First-principles data

amorphous InGaZnO4 of low density (5.53 g/cm³), Ga atom (bonded to 5 O; 3.89 Å from the defect) at an O vacancy holding two H (charge 0; as two H on metals; the missing O was bonded to 1 In, 1 Ga and 1 Zn; nearest metals Zn at 2.6 Å, In at 2.6 Å, Ga at 2.7 Å, Zn at 2.9 Å and Zn at 3.2 Å) / r2SCAN meta-GGA (remark: such values missed their lab check; a learned potential made the glass) / C_Q (e²qQ/h) of ⁷¹Ga 10.9 MHz / quadrupolar asymmetry parameter η$_{Q}$ 0.53